DFT results

crystal	space group	system	theory	remark	result
intermediate in the gas-phase exchange of ligands between WHF5 and BH3 to give WH2F4 and BH2F	-	singlet, with both the old and the new bonds	ωB97X-D3(BJ)	-	interatomic distance R(W-F) for the bond cleaved during the reaction 2.09 angstrom; Mayer bond order (MBO) of the W–F bond cleaved during the reaction 0.44; interatomic distance R(B-H) for the bond cleaved during the reaction 1.39 angstrom; Mayer bond order (MBO) of the B–H bond cleaved during the reaction 0.38; r(W–H) for the bond made in the reaction 1.82 angstrom; Mayer bond order of the W–H bond formed in the reaction 0.53
monoclinic hafnium oxide	P21/c	strontium–sulfur defect pair (Sr_Hf–S_O), charge 0, on the O site with 3 Hf at 2.04 to 2.14 Å, atom: S with 1 O at 1.68 Å, 5 Hf at 2.42 to 3.25 Å and 1 Sr at 2.72 Å, part of the defect	r2SCAN	-	ground-state Bader charge of S -0.11 e
diamond cubic Si	Fd-3m	Ge on Si's site next to interstitial Si, net spin 1 μB at charge +1 and 0 μB at charge 0, in a metastable form at charge +1	HISS + one-dimensional multiphonon theory with HSE06 coupling	it has rearranged away from the named sites; one charge is never the lowest (negative U); from an extrapolated curve; such values missed their lab check badly, and real capture can be far faster	hole capture cross-section σp at 300 K via direct multiphonon emission, defect charge q = 0 before capture 2e-15 cm²
the reaction CHC* → C2* + H* on Ru(0001) precovered with 11.8 F per nm²	-	1.02 nm² cell	RPBE//rev-vdW-DF2	not checked against measurements; the layer rearranges into a higher form than its reference, and a lower one may exist	reaction energy E_rxn, non-interacting separate adsorbates 1.39 eV
the reaction HCOOH* → CHOH* + O* on Rh(111) precovered with 1.9 (EtCp) per nm²	-	1.57 nm² cell	harmonic transition-state theory on rev-vdW-DF2	this method missed its lab check on clean surfaces' barriers	log₁₀ of the forward rate constant kf (s⁻¹) at 200 °C 3.3; log₁₀ of the forward rate constant kf (s⁻¹) at 300 °C 4.9; log₁₀ of the forward rate constant kf (s⁻¹) at 400 °C 6.0; log10 of the reverse rate constant in s⁻¹ at 300 °C, per site at unit coverages 7.0
beta-gallium oxide	C2/m	silicon–carbon defect pair (Si_Ga–C_O), charge 0, spin 1/2, on the Ga site with 4 O at a mean 1.84 Å and the O site with 3 Ga at a mean 1.87 Å, about C1 symmetry, nucleus: O with 3 Ga at 1.85 to 1.94 Å, 2.97 Å from the atom with the most spin	DD-PBE0 on HSE06 geometries	-	a_iso(¹⁷O) -10.2 MHz; A_dip(¹⁷O) (A∥ = A_iso + 2A_dip) -4.23 MHz; e²qQ/h for ¹⁷O 6.69 MHz; Voronoi atomic spin population ρ 0.029 electrons
wurtzite aluminum nitride	P63mc	vacancy–beryllium defect pair (v_N–Be_Al), charge +1, Cs symmetry	PBEsol at r²SCAN's lattice	-	average distance between the defect Be atom and 3 neighboring N atoms 1.703 angstrom
InAs	F-43m	under a constant hydrostatic pressure of 4 GPa, in tension along [100], other stresses relaxed, stress and strain counted from the hydrostatic state	RPBE	-	true stress σ at a tensile strain of 1% 0.45 GPa; true stress σ at a tensile strain of 2.5% 1.16 GPa; true stress σ at a tensile strain of 5% 2.46 GPa; true stress σ at a tensile strain of 7.5% 3.88 GPa; true stress σ at a tensile strain of 10% 5.34 GPa; true stress σ at a tensile strain of 12.5% 6.83 GPa
the intermediate in the aqueous cleavage of the Si-O bond of Si(OSiH3)(OH)2-OSiH3 (a cluster model of SiO2) by OH⁻	-	1 further explicit water, etchant at 1 mol/L, associative path; at this point: adduct	B3LYP-D4/C-PCM	-	length of the Si–O bond to the leaving group 1.784 angstrom
*Al(CH3)ClF → *Al(CH3)Cl + *F on the Al/Ru-terminated RuAl(110) facet	-	-	r²SCAN+rVV10//rev-vdW-DF2	the same calculation in rev-vdW-DF2 missed its lab check; no saddle was found on the path; the slab's lower magnetic state isn't used; the top lies below the separated reactants or products	energy barrier of the proposed pathway from the adsorbed reactant 0.45 eV; maximum energy along the proposed reaction path, relative to the gas-phase reactant -1.76 eV
periclase (magnesium oxide)	-	hafnium at the magnesium position, charge +1, 1 unpaired electron, no free-carrier scattering, 1e20 defects/cm³	HSE06 (partly with r²SCAN force constants) + T-matrix and Boltzmann transport	the same calculation in r2SCAN missed its lab check on dopants that give free carriers; the defect's scattering is probably a little low; leaves out scattering by the defect's spin or reorientation	lattice thermal conductivity (LTC) at T = 200 K 45.6 W/mK; lattice thermal conductivity (LTC) at T = 400 K 27.5 W/mK; lattice thermal conductivity (LTC) at T = 600 K 19.0 W/mK
the gas-phase protolysis Rh(CH2CHCHCH2)Cp + HBr → Rh(CH2CHCHCH2)Br + CpH	-	-	ωB97M-V//ωB97X-D3(BJ)	this method missed its lab check on activation energies	Δ‡H at 298 K (singlet PES, referenced to separated reactants) 79.2 kJ/mol
HF(ads) on Ir(100)	-	-	optB88-vdW//rev-vdW-DF2	the same calculation in rev-vdW-DF2 missed its lab check on binding energies	Gibbs free energy change on adsorption (harmonic) at 200 °C and 10 Pa 0.62 eV; Gibbs free energy change on adsorption (harmonic) at 300 °C and 10 Pa 0.78 eV; Gibbs free energy change on adsorption (harmonic) at 400 °C and 10 Pa 0.94 eV
pristine (10-10) facet of hexagonal wurtzite ZnO	-	etch step *OH + *OH → *O + H2O(g) (H2O forming from OH and a neighbouring OH; once the site has reacted with 2 HF), 1.34 nm² cell	r²SCAN+rVV10	not checked against measurements; a better way to the gas may need less; a higher saddle may lie on the way; includes a rearrangement after desorption; the initial surface may have a lower form	overall activation energy (maximum energy rise from any state to any later state, desorption included) 2.17 eV
wurtzite AlN with Fe on 8.33% of the cation sites	-	stress-free, one quasi-random Al44Fe4N48 cell	r²SCAN+rVV10	the same calculation in HSE06 missed its lab check	calculated band gap (counting any defect levels) 1.54 eV
attack of aqueous F⁻, accompanied by NH4⁺, on SiGe (modeled by the GeH(SiH3)(OH)-SiH3 cluster) with rupture of the Ge–Si bond	-	3 further explicit waters, etchant at 1 mol/L, its parts already together, direct path with no adduct	ωB97M-V/C-PCM//B3LYP-D4	this method missed its lab check; the change with temperature is unreliable; rough, as its top isn't a saddle; ωB97M-V's barriers for Ge and SiGe are far above those from measured etch rates	base-10 logarithm of the per-bond Eyring rate in s⁻¹ at 80 °C and a pre-associated etchant concentration of 1 mol L⁻¹ -8.0
In-Ga-Zn oxide (amorphous, 3:2:1 metal atomic ratio)	-	O atom (of a hydroxyl; neighbours Zn at 2.01 Å (which has 4 O), Ga at 2.03 Å (5 O), Zn at 2.12 Å (4 O); H at 0.992 Å; 0.99 Å from the defect) at interstitial H (charge +1; as a hydroxyl; nearest metals Ga at 2.4 Å, Zn at 2.4 Å, Zn at 2.6 Å, In at 2.6 Å and In at 2.7 Å), 1 eV broadening, energy scale calibrated to ZnO's measured peak	r²SCAN with a full core hole	such values missed their lab check; a learned potential made the glass	O K-edge XANES onset energy at σ = 0.25 Mb 533.67 eV; O K-edge XAS centroid (528–548 eV) 539.96 eV; X-ray absorption peak energy Ep (O K edge, 1st of 2 peaks) 536.4 eV; position of the 2nd of 2 oxygen K-edge absorption peaks 539.5 eV
4H-silicon carbide	-	osmium at the silicon position, 4H polytype, charge -1, spin 1/2, on the hexagonal site of Si, about Cs symmetry, nucleus: Os with 4 C at 2.00 to 2.06 Å, part of the defect and with the most spin	PBEsol on HSE06 geometries	-	Voronoi atomic spin population ρ 0.288 electrons
bare Ta(110)	-	surface Ta atom (bonded to 10 Ta, and to F of the adsorbate; level with the adsorbate-free surface's top heavy atom; one of 4 alike) beside reacted MoF6 (split into F4Mo (on Ta) and 2 × F (on Ta)), coverage 0.81 per nm²	PBEsol ΔSCF on r²SCAN+rVV10 geometries	its lab check passed, but had no case like this; other products may be lower	binding energy of the Ta 4f7/2 photoemission line (zero at the Fermi level, calibrated using one measured line) 22.07 eV; tantalum 4f7/2 core-electron binding energy shift (ΔCEBE) from the same level in the substrate 0.50 eV
clean monoclinic ZrO2(-111)	-	ordered monolayer of the phosphonic acid C7H9O3P (R-PO(OH)2 → RPO3H* + H*, R = benzyl, H* on a surface anion), 2.25 molecules per nm², 1 per cell	BEEF-vdW on rev-vdW-DF2 geometries	not checked against measurements; protons moved, so the layer isn't quite the equation's product	monolayer formation energy per molecule from the uncoated substrate and the vapor (negative values favorable) -3.09 eV
interstitial O2 molecule in a-InGaZnO of composition In:Ga:Zn = 2:1:2	-	at a site beside a void where it rests at charge 0 as a triplet O2 molecule, with O bonded to no metal, and O bonded to no metal, Fermi level at the conduction band minimum, against O2 gas	HISS	a learned potential made the glass; not checked against measurements, and a related check on crystals missed; without dispersion; one site in one model	formation energy in charge state -1 0.35 eV; formation energy in charge state -2 -1.29 eV
In2O3 in the amorphous state	-	O atom (neighbours In at 2.07 Å (which has 5 O), In at 2.12 Å (6 O), In at 2.15 Å (6 O); 2.21 Å from the defect) at an O vacancy (charge +2; the missing O was bonded to 3 In; nearest metals In at 2.0 Å, In at 2.1 Å, In at 2.2 Å, In at 3.4 Å and In at 3.6 Å)	LAK ΔSCF on r²SCAN geometries	not checked against measurements; a learned potential made the glass; without the cell's charged background, about 0.2 eV higher per unit of positive charge	EB(O 1s) − ⟨EB(O 1s, defect-free film)⟩ 0.37 eV
C	Fd-3m	Al on C's site next to N on C's site, charge +1, spin 1/2, about Cs symmetry, nucleus: C with 4 C at 1.52 to 1.55 Å, 2.36 Å from the atom with the most spin, mean of 2 alike, the higher in isotropic coupling's size of 2 such	HSE06	probably depends on the cell's size	¹³C isotropic hyperfine parameter a_iso 7.86 MHz; axial component b of the carbon-13 hyperfine tensor (A∥ = a + 2b) 3.49 MHz; Voronoi atomic spin population ρ 0.023 electrons; site-projected net spin of s character (PAW sphere) 0.002 electrons; atomic p spin population ρp (PAW sphere) 0.018 electrons
amorphous oxide of In and Zn in the atomic ratio 1:1	-	O atom (bonded to 3 In and 1 Zn; 3.00 Å from the defect) at an O vacancy (charge 0; the missing O was bonded to 3 In; nearest metals In at 2.0 Å, In at 2.3 Å, In at 2.6 Å, Zn at 3.2 Å and Zn at 3.3 Å)	r2SCAN	not checked against measurements; a learned potential made the glass; it may ionize in a larger cell; with the core hole its sign may differ	initial-state ΔBE(O 1s) vs. the O mean in the defect-free film 0.39 eV; initial-state O 1s core-level shift (CLS) from the same atom's binding energy in the pristine structure 0.47 eV